Calculated properties

Q: What does r²SCAN+rVV10 give for initially bare 4H-SiC(11-20), after adsorbing 1.9 I per nm² (1.07 nm² cell) (remark: from a provisional projection)?
A: The mean ICOHP of the intact C–Si back bonds before modification, for surface C bonded to 1 I of the added atoms is -8.53 eV and the post-modification mean ICOHP of surviving back bonds to Si at surface C bonded to 1 added I is -7.08 eV.

Task: estimate the LAK on r²SCAN geometries result for the 90 O atoms in amorphous In-Ga-Zn oxide (In:Ga:Zn = 5:1:6) (defect-free, quenched sample 7) (remark: such values missed their lab check; a learned potential made the glass).
Answer: mean absolute ¹⁷O NQCC (C_Q) over all O nuclei 2.85 MHz, mean oxygen-17 quadrupolar coupling magnitude C_Q for the 20 atoms with 3 metal nearest neighbours 4.10 MHz and mean oxygen-17 quadrupolar coupling magnitude C_Q for the 69 atoms with 4 metal nearest neighbours 2.51 MHz

Q: What does hybrid DFT (HSE06) give for oxygen vacancy in amorphous indium–magnesium oxide (In:Mg atomic ratio 5:1) (mean over sites) (remark: a learned potential made the glass; not checked against measurements; the RPA puts such levels lower in energy; leaves out sites that trap nothing, so probably too deep for the whole film; some of its traps are shallow in r2SCAN, and may ionise in a larger cell)?
A: The (+2/0) thermodynamic transition level below the conduction band edge is -0.57 eV, the EC − ε(+2/0) after any downhill hop in each charge state is -0.75 eV and the +2/0 transition level below the conduction band, with both charges kept at one site is -0.30 eV.

Q: What does DFT-PBEsol give for the band of the symmetric N-H stretch of NH2 bonded to Hf (the lower in wavenumber of 2 such; one mode per cell) at the reacting site before the step N-HfCl(NH2)2* + NH3 → N-Hf(NH2)3* + HCl (earlier: HfCl4 binds at N-H and loses Cl as HCl, then NH3 replaces the grafted group's Cl with NH2, releasing HCl (twice)) on NH2/NH-terminated β-Si3N4(0001) (6.0 NH2 nm⁻², 6.0 NH nm⁻²) (1.5 nm² cell) (remark: such values missed their lab check in r2SCAN+rVV10)?
A: The harmonic vibrational frequency is 3344 cm⁻¹.

Task: estimate the DFT (r2SCAN) result for zinc interstitial near the heterointerface of an amorphous HfO2 film on amorphous InGaZn4O7 (3.9 Å into the amorphous InGaZn4O7 from interface 2, bonded to 4 O at charge +2, Fermi level at the VBM of amorphous InGaZn4O7, against hcp Zn) (remark: one site in one model; the defect moves or rebonds away from this site; not checked against measurements).
Answer: formation energy of the +2 charge state -3.81 eV

Task: estimate the r²SCAN ΔSCF on r²SCAN+rVV10 geometries result for a Cl atom (bonded to Hf, and to 2 Zn of the surface) of intact adsorbed HfCl4 on fluorinated wurtzite-phase ZnO(10-10) carrying 11.9 F/nm² (coverage 0.75 per nm²) (remark: not checked against measurements; the surface is metastable, as it has a lower form; at best metastable, as a reacted form is lower; a bond of the surface opens).
Answer: Cl 2p3/2 binding energy minus that of Cl bonded to Hf in gaseous HfCl4 -0.09 eV, initial-state contribution to the chlorine 2p3/2 chemical shift from chlorine bonded to hafnium in HfCl4 vapour 1.27 eV and final-state term of ΔBE(Cl 2p3/2) vs. gas-phase HfCl4 (reference Cl bonded to Hf) -1.36 eV

Task: estimate the RPBE ΔSCF on r²SCAN+rVV10 geometries result for a C atom (bonded to O and Co, and to Ni of the surface; one of 2 alike) of intact adsorbed dicobalt hexacarbonyl tert-butylacetylene on bare (010) surface of NiSi (space group Pnma, b < a and b < c) (coverage 0.44 per nm²) (remark: not checked against measurements; the thin slab distorts; the surface is metastable, as it has a lower form; partly dissociated, with a bond stretched by over 18%; a bond of the surface opens).
Answer: core-level C 1s binding-energy shift (relative to C bonded to O and Co in gaseous CCTBA, a mean over 6 such atoms, after adding the adsorbate-free surface's work function) -2.78 eV

Q: What does HISS give for near-interface O interstitial in the o-Hf0.5Zr0.5O2(100)/a-SiO2 stack (0.8 Å into the amorphous SiO2 from interface 2, bonded to 1 O + 1 Si at charge +2, bonded to 1 Hf + 2 Si at charge -2) (remark: one site in one model; not converged with the cell's size; the same calculation in HSE06 missed its lab check)?
A: The CTL (0/-2) relative to the o-Hf0.5Zr0.5O2 VBM is 3.44 eV.

Task: estimate the rev-vdW-DF2 with HSE06 band edges result for the P_i defect in ceria (cerium(IV) oxide) (No. 225) (with the pure elements as reservoirs) (remark: a lower state may be missing; an unsure finite-size correction; not checked against measurements).
Answer: defect formation energy with EF halfway between the VBM and CBM 0.03 eV and preferred defect charge q with the electron chemical potential at mid-gap 5 e

Q: What does HSE06 ΔSCF on r²SCAN+rVV10 geometries give for a Cl atom (bonded to Ge of the surface; accepting an H bond from O) of reacted ZrCl4 (split into Cl3HOZr (with OH from the slab, on O) and Cl (on Ge)) on OH/H-terminated Ge(100)-(2×1) (one of each per dimer, all OH on the same side of the dimer row) (coverage 0.78 per nm²) (remark: its lab check passed, but had no case like this; other products may be lower)?
A: The BE(Cl 2p3/2) relative to E_vac of the surface prior to adsorption (single-line experimental calibration) is 203.43 eV.

Q: What does ωB97X-D3(BJ) give for the reactant complex of the gas-phase abstraction Rh(EtCp)(chd) + CH3 → Rh(cyclo[C(CHCH3)CHCHCHCH])(chd) + CH4 (doublet; chd: 1,3-cyclohexadiene)?
A: The S − S(separated reactants) at 298 K and 1 bar is -107.9 J/(mol K), the Hirshfeld charge of the first reactant fragment is 0.00 e and the spin density summed over the first reactant's atoms is 0.03.

Task: estimate the optB88-vdW//rev-vdW-DF2 result for NH2(ads) on RuAl(110), mixed Al–Ru termination (1.01 nm² cell) (remark: not checked against measurements).
Answer: average formation energy per adsorbed species at 1.0 per square nanometre, relative to NH3 and H2 in the gas phase -0.63 eV, average formation energy per adsorbed species at 3.9 per square nanometre, relative to NH3 and H2 in the gas phase -0.56 eV, average formation energy per adsorbed species at 5.9 per square nanometre, relative to NH3 and H2 in the gas phase -0.51 eV, average formation energy per adsorbed species at 7.9 per square nanometre, relative to NH3 and H2 in the gas phase -0.48 eV, average formation energy per adsorbed species at 9.9 per square nanometre, relative to NH3 and H2 in the gas phase -0.41 eV and average formation energy per adsorbed species at 11.8 per square nanometre, relative to NH3 and H2 in the gas phase -0.36 eV

Task: estimate the DFT (r2SCAN) result for the N_i defect in alpha-aluminium oxide (net spin 1 μB at charge +2 and 2 μB at charge +1) (remark: the same atoms are lower as another defect; a lower electronic state was found; such energies were too low in their lab check).
Answer: vertical photoluminescence energy for electron capture at charge +2 0.56 eV and E_opt (vertical), hole photoionization to the valence band from charge +2 6.59 eV

Task: estimate the HSE06 on r²SCAN+rVV10 geometries result for yttrium and vanadium co-doped ZrO2, monoclinic P21/c polymorph, 9.38% and 9.38% of cation sites respectively (stress-free, one quasi-random Zr26Y3V3O64 cell) (remark: not checked against measurements; the polar phase is strongly distorted).
Answer: energy difference from the polar Pca2_1 phase, E − E(Pca2_1) -27.1 meV per formula unit

Q: What does DFT (r2SCAN) give for O interstitial near the SiO2/Si3N4 interface (1.5 Å into the amorphous Si3N4 from interface 2, bonded to 3 Si at charge +2, bonded to 2 Si at charge -2) (remark: one site in one model; one charge is only metastable; the glass itself may hold the carrier; includes a wider rearrangement of the stack; the defect moves or rebonds away from this site; the same calculation in HSE06 missed its lab check)?
A: The E(+2/+1) − EV, with EV of amorphous Si3N4 is -0.65 eV and the E(+1/0) − EV, with EV of amorphous Si3N4 is -0.33 eV.

Task: estimate the ωB97M(2) with measured sublimation enthalpies and rev-vdW-DF2's formation energy of the solid result for the reaction 3 Rh(acac)3(g) + 4 SiH3CH3(g) → Rh3Si4(s) + 9 CH3CCH(g) + 4 CH2CO(g) + 14 CO(g) + 43/2 H2(g) (acac: acetylacetonate) (remark: the same calculation in ωB97M-V missed its lab check).
Answer: enthalpy of reaction at 298 K 30.81 eV

Task: estimate the r²SCAN+rVV10 result for a surface F atom (bonded to Si, and to Al of the adsorbate; 0.1 Å above the adsorbate-free surface's top heavy atom) beside intact adsorbed AlMe3 on F/Si(100)-(2×1) (1 ML, one F per dimer atom) (coverage 0.85 per nm²) (remark: at best metastable, as a reacted form is lower).
Answer: interatomic distance between bonded F and Si atoms 1.66 Å and F–Al(ads) bond length 2.07 Å

Q: What does r²SCAN+rVV10//rev-vdW-DF2 give for SiHCl2 adsorbed on a silicon-terminated NbSi2(10-12) slab precovered with 6.5 bromine atoms per nm² (1.53 nm² cell) (remark: the same calculation in rev-vdW-DF2 missed its lab check on clean surfaces; the surface itself rearranges)?
A: The formation energy relative to HCl(g), SiH4(g) and H2(g) is -1.32 eV and the adsorption energy difference from the bare surface (positive if weaker) is 1.26 eV.

Q: What does PBEsol on HSE06 geometries give for the N_O–Zr_Hf complex in monoclinic hafnium dioxide (charge 0, spin 1/2, on the O site with 3 Hf at a mean 2.08 Å, about C1 symmetry, nucleus: Hf with 6 O at 2.06 to 2.26 Å and 1 N at 2.11 Å, 2.11 Å from the atom with the most spin) (remark: this charge is never the stable one; the isotropic part lacks core polarization)?
A: The A_iso(¹⁷⁷Hf) is -18.6 MHz and the dipolar ¹⁷⁷Hf hyperfine coupling constant T (A∥ = a_iso + 2T) is 1.44 MHz.

Task: estimate the HSE06-D3(BJ)//r²SCAN+rVV10 result for the etch step (*N)2(*NH)GaBr → the surface without it + GaBr(g) (GaBr leaving; once the site has reacted with 1 HBr) on bare (10-10) surface of GaN (0.99 nm² cell) (remark: it's only for a move to another site; the saddle covers only part of the step; the saddle may be that of another motion).
Answer: calculated thin-slab bandgap (transition state, surface states included) 2.52 eV

Task: estimate the RPBE on r²SCAN+rVV10 geometries result for a shorted Hf0.5Zr0.5O2-based FeCAP (Pca21 phase, (111) orientation) with Pt(111) electrodes (6 cation planes thick, ordered alloy, fcc Pt strained to fit the film, abrupt single-domain model, polarization counted from cubic fluorite, with 1 O removed for each outermost cation at its top interface, polarized toward the top interface) (remark: not checked against measurements; an electrode reconstructed; the film became polar in the plane at an interface; an electrode reconstructed in the reference capacitor; includes any change in the interface's reconstruction).
Answer: formation energy of the O-deficient interface from the stoichiometric one, referenced to O2 at 0 K without correction 2.91 eV per O removed

Q: What does transition-state theory with Eckart tunneling on PBE0-D3(BJ)//ωB97X-D3(BJ) give for the gas-phase ligand exchange BBr3 + Al(C2H5)3 → BBr2CH2CH3 + Al(C2H5)2Br (remark: not checked against measurements; overstated, as the saddle lies below the reactants)?
A: The log₁₀ of the rate coefficient in cm³ molecule⁻¹ s⁻¹ at 100 °C in the high-pressure limit is -15.1, the log₁₀ of the rate coefficient in cm³ molecule⁻¹ s⁻¹ at 200 °C in the high-pressure limit is -15.2, the log₁₀ of the rate coefficient in cm³ molecule⁻¹ s⁻¹ at 300 °C in the high-pressure limit is -15.3 and the log₁₀ of the rate coefficient in cm³ molecule⁻¹ s⁻¹ at 400 °C in the high-pressure limit is -15.3.

Task: estimate the r²SCAN on r²SCAN+rVV10 geometries result for a freestanding Hf0.5Zr0.5O2 membrane with (101) faces and 6 cation layers, derived from the tetragonal P42/nmc polymorph (indexed on a 3.6 × 3.6 × 5.2 Å cell, Hf and Zr in alternate planes, bare, doped with 1 Ca for Hf and 1 O vacancy per 45 Å² cell, dopants in the middle layers) (remark: not checked against measurements; the doped film is only metastable; includes a rearrangement of a face).
Answer: Ca solution energy with rock-salt CaO as the Ca source and monoclinic HfO2 as the sink -0.160 eV per Ca and magnitude of the change in the vacuum-level step ΔE_vac due to doping 0.31 eV

Q: What does DD-PBE0 on HSE06 geometries give for the Ti_Ge defect in alpha-quartz germanium oxide (charge +1, spin 1/2, about C1 symmetry, nucleus: O with 1 Ge at 1.76 Å and 1 Ti at 1.77 Å, 2.89 Å from the atom with the most spin) (remark: a lower, rearranged state exists)?
A: The ¹⁷O Fermi contact term is -8.23 MHz, the anisotropic part b of the ¹⁷O hyperfine interaction (A∥ = a_iso + 2b) is -8.54 MHz, the ¹⁷O quadrupole coupling constant is -4.06 MHz and the atomic spin population (Voronoi partitioning) is 0.050 electrons.

Task: estimate the r²SCAN ΔSCF on r²SCAN+rVV10 geometries result for an F atom (bonded to C, and to W of the surface; one of 3 alike) of intact adsorbed hexafluorobutadiene on pristine W(110) (coverage 0.88 per nm²) (remark: its lab check passed, but had no case like this; at best metastable, as a reacted form is lower).
Answer: BE(F 1s) relative to the Fermi edge with single-line experimental calibration 685.51 eV

Q: What does rev-vdW-DF2//r²SCAN+rVV10 give for the etch step *NH2 + *NH → *N + NH3(g) (NH3 forming from NH2 and a neighbouring NH; once the site has reacted with 3 HBr) on bare (001) surface of β-Mo2N (1.44 nm² cell) (remark: not checked against measurements; its electronic state is in doubt; other bonds change too; r2SCAN+rVV10's magnetism here may be an artefact; the initial surface may have a lower form; the surface is metastable, as it has a lower form)?
A: The activation energy is 1.76 eV and the Ea,rev (from the adsorbed products) is 1.48 eV.

Q: What does LAK on r²SCAN geometries give for an O atom (bonded to 1 In and 2 Ga at 1.84 to 2.08 Å) (the lower in coupling of 2 such) in non-crystalline In–Ga–Zn oxide with [In]:[Ga]:[Zn] = 1:4:1 (defect-free, quenched sample 6) (remark: such values missed their lab check; a learned potential made the glass)?
A: The ¹⁷O NMR quadrupolar coupling parameter C_Q is 5.03 MHz.

Q: What does transition-state theory on r²SCAN+rVV10 give for the reaction Si-N + H2 → Si-H + H-N of one molecule with one Si-N bond in vitreous Si4O5N2 (at one 1.73 Å bond picked as typical, with the attacked Si bonded to 2 O and 2 N, and the leaving N to 3 Si at angles of 131° and 131° to the bond) (remark: not checked against measurements; a learned potential made the glass; rough, as the saddle's unstable mode wasn't resolved; the attacked bond doesn't fully break; a higher saddle may lie on the way; no tunnelling or back reaction)?
A: The log10 of the frequency factor in s⁻¹ at 25 °C, zero-point term included is 10.4, the base-10 logarithm of the unimolecular rate constant in s⁻¹ for reaction of the pre-reactive complex at 400 °C is -9.7, the log10 of the number of reactions per bond per second at 400 °C when equilibrated with the gas at 1 bar is -13.5, the log10 of the frequency factor in s⁻¹ at 400 °C, zero-point term included is 10.5, the base-10 logarithm of the unimolecular rate constant in s⁻¹ for reaction of the pre-reactive complex at 900 °C is -1.2 and the log10 of the number of reactions per bond per second at 900 °C when equilibrated with the gas at 1 bar is -5.1.

Task: estimate the hybrid DFT (HSE06) result for interstitial O near the interface of amorphous SiO2 on amorphous InGaZnO4 (3.7 Å into the amorphous InGaZnO4 from interface 1, bonded to 1 O at charge +2, bonded to 2 Ga + 1 In at charge -2) (remark: one site in one model; its depth differs with its charge).
Answer: net spin moment of the cell at charge -1 1 μB, O–Ga bond length, the shortest bond of the O atom, in charge state -1 1.807 Å, Q(O) from IAO analysis, charge state -1 -0.80 e and largest Hirshfeld-projected spin on any one atom, an O atom, charge state -1 0.49 μB

Task: estimate the DD-RSH-CAM result for the P_As defect in Al8SbAs7 (No. 216) (an ordered alloy, on the 24g site with 4 Al neighbours at a mean 2.47 Å).
Answer: stable dopant charge state q (the only one) 0.00 e

Task: estimate the r²SCAN on HSE06 geometries result for the As_Si–Ga_Si complex in alpha-quartz silicon dioxide (charge -1, spin 1/2, about C1 symmetry, nucleus: O with 1 Si at 1.62 Å and 1 As at 1.75 Å, 1.75 Å from the atom with the most spin) (remark: this charge is never the stable one).
Answer: ¹⁷O quadrupole coupling constant -7.50 MHz and atomic spin population (Voronoi partitioning) 0.038 electrons

Task: estimate the hybrid DFT (HSE06) result for Os on Al's site in wurtzite AlN (P63mc) (charge +3, spin 1, about C3v symmetry, nucleus: N with 1 Os at 1.86 Å and 3 Al at 2.00 to 2.03 Å, 1.86 Å from the atom with the most spin, mean of 3 alike).
Answer: smallest-magnitude principal value of the ¹⁴N hyperfine tensor 0.44 MHz, intermediate-magnitude principal value of the ¹⁴N hyperfine tensor -4.43 MHz, largest-magnitude principal value of the ¹⁴N hyperfine tensor 5.15 MHz and part of the ¹⁴N hyperfine constant a_iso due to core-electron spin polarization -3.43 MHz